Computed values

## Hf2SSe2Te (P3m1), neutral hafnium monovacancy (V_Hf) (next to 3 Se and 3 Te), 24-site supercell
r2SCAN+D3(BJ) results
mean radial shift ⟨Δr⟩ of the defect's first neighbours (negative if inward): 0.105 Å
maximum atomic displacement in the host lattice: 0.425 Å

## Mo4SSe7 (P3m1), neutral selenium monovacancy (V_Se) (site 6 of 7), 36-site supercell
r2SCAN+D3(BJ) results
mean radial shift ⟨Δr⟩ of the defect's first neighbours (negative if inward): -0.028 Å
maximum atomic displacement in the host lattice: 0.055 Å

## Pd2AgSn2 (P3m1), neutral antisite palladium on the silver sublattice (Pd_Ag), 30-site supercell
DFT (PBEsol) results
mean radial shift ⟨Δr⟩ of the defect's first neighbours (negative if inward): -0.040 Å
maximum atomic displacement in the host lattice: 0.124 Å

## Ta2O5 (Pbam), neutral O vacancy (site 3 of 3), 28-atom cell
DFT (PBE) results
mean radial shift ⟨Δr⟩ of the defect's first neighbours (negative if inward): -0.236 Å
maximum atomic displacement in the host lattice: 0.469 Å

## ReRuB4 (P-6m2), neutral Re vacancy, 24-atom cell
DFT (r2SCAN) results
mean radial shift ⟨Δr⟩ of the defect's first neighbours (negative if inward): -0.034 Å
maximum atomic displacement in the host lattice: 0.051 Å

## Hf2Nb3WN6 (P3m1), neutral tungsten monovacancy (V_W), 48-site supercell
DFT (PBE) results
mean radial shift ⟨Δr⟩ of the defect's first neighbours (negative if inward): 0.089 Å
maximum atomic displacement in the host lattice: 0.120 Å

## Mo2S2SeTe (P3m1), neutral selenium monovacancy (V_Se) (site 2 of 2), 36-site supercell
r2SCAN+rVV10 results
mean radial shift ⟨Δr⟩ of the defect's first neighbours (negative if inward): -0.021 Å
maximum atomic displacement in the host lattice: 0.059 Å

## InGa3O6 (Cm), neutral oxygen monovacancy (V_O) (site 4 of 6), 30-site supercell
DFT (PBE) results
mean radial shift ⟨Δr⟩ of the defect's first neighbours (negative if inward): 0.060 Å
maximum atomic displacement in the host lattice: 0.248 Å

## LuNbO4 (P2/c), neutral O vacancy (4-fold site), 24-atom cell
DFT (r2SCAN) results
remark: doubtful: the result may have an error that comes from the set-up or the analysis
mean radial shift ⟨Δr⟩ of the defect's first neighbours (negative if inward): -0.036 Å

## thortveitite-type In2Ge2O7 (C2/m), neutral O vacancy (site 2 of 3), 33-atom cell
DFT (PBE) results
mean radial shift ⟨Δr⟩ of the defect's first neighbours (negative if inward): -0.403 Å
maximum atomic displacement in the host lattice: 0.404 Å

## WMoGe2Si2 (Cm), neutral antisite tungsten on the molybdenum sublattice (W_Mo), 36-site supercell
DFT (PBE) results
mean radial shift ⟨Δr⟩ of the defect's first neighbours (negative if inward): 0.003 Å
maximum atomic displacement in the host lattice: 0.006 Å

## GeSi5 (P-1), neutral Si vacancy (site 5 of 5), 24-atom cell
DFT (PBE) results
remark: doubtful: the cell, or its vacuum, may be too small for this result
mean radial shift ⟨Δr⟩ of the defect's first neighbours (negative if inward): 0.202 Å
maximum atomic displacement in the host lattice: 0.835 Å

## InBTeF4 (F-43m), neutral indium monovacancy (V_In), 28-site supercell
DFT (PBE) results
mean radial shift ⟨Δr⟩ of the defect's first neighbours (negative if inward): 0.047 Å
maximum atomic displacement in the host lattice: 0.189 Å

## InGaAl2O6 (R3), neutral antisite indium on the aluminum sublattice (In_Al) (site 1 of 2), 40-site supercell
DFT (PBE) results
mean radial shift ⟨Δr⟩ of the defect's first neighbours (negative if inward): 0.171 Å
maximum atomic displacement in the host lattice: 0.232 Å

## TiNbRu4Al2 (R-3m), neutral antisite titanium on the niobium sublattice (Ti_Nb), 32-site supercell
DFT (PBEsol) results
mean radial shift ⟨Δr⟩ of the defect's first neighbours (negative if inward): -0.009 Å
maximum atomic displacement in the host lattice: 0.019 Å

## Al5GaAs2Sb4 (C2), neutral antimony monovacancy (V_Sb) (next to 3 Al and 1 Ga), 36-site supercell
DFT (LDA) results
mean radial shift ⟨Δr⟩ of the defect's first neighbours (negative if inward): -0.243 Å
maximum atomic displacement in the host lattice: 0.737 Å

## Zr4ZnGeC2 (P-6m2), neutral C vacancy, 32-atom cell
DFT (PBE) results
mean radial shift ⟨Δr⟩ of the defect's first neighbours (negative if inward): 0.064 Å
maximum atomic displacement in the host lattice: 0.096 Å

## Cu2AlGaO4 (P-3m1), neutral antisite gallium on the aluminum sublattice (Ga_Al), 32-site supercell
DFT (PBE) results
mean radial shift ⟨Δr⟩ of the defect's first neighbours (negative if inward): 0.058 Å
maximum atomic displacement in the host lattice: 0.059 Å

## TaNiSi (F-43m), neutral silicon monovacancy (V_Si), 24-site supercell
DFT (PBEsol) results
mean radial shift ⟨Δr⟩ of the defect's first neighbours (negative if inward): 0.085 Å
maximum atomic displacement in the host lattice: 0.117 Å

## Y2TaNbO8 (C2), neutral oxygen monovacancy (V_O) (site 2 of 4), 24-site supercell
DFT (PBE) results
mean radial shift ⟨Δr⟩ of the defect's first neighbours (negative if inward): 0.009 Å
maximum atomic displacement in the host lattice: 0.094 Å

## CdZnTe2 (P1), neutral tellurium monovacancy (V_Te) (site 4 of 4), 32-site supercell
DFT (r2SCAN) results
mean radial shift ⟨Δr⟩ of the defect's first neighbours (negative if inward): -0.111 Å
maximum atomic displacement in the host lattice: 0.963 Å

## Cu6SeS5 (P3m1), neutral sulfur monovacancy (V_S) (site 1 of 5), 36-site supercell
DFT (PBE) results
mean radial shift ⟨Δr⟩ of the defect's first neighbours (negative if inward): 0.395 Å
maximum atomic displacement in the host lattice: 0.595 Å

## HfTi3N4 (R-3m), neutral titanium monovacancy (V_Ti) (site 2 of 2), 32-site supercell
DFT (PBE) results
mean radial shift ⟨Δr⟩ of the defect's first neighbours (negative if inward): 0.079 Å
maximum atomic displacement in the host lattice: 0.102 Å

## Mo2S3Te (P3m1), neutral molybdenum monovacancy (V_Mo) (next to 3 S and 3 Te), 24-site supercell
PBE+D3(BJ) results
mean radial shift ⟨Δr⟩ of the defect's first neighbours (negative if inward): -0.069 Å
maximum atomic displacement in the host lattice: 0.140 Å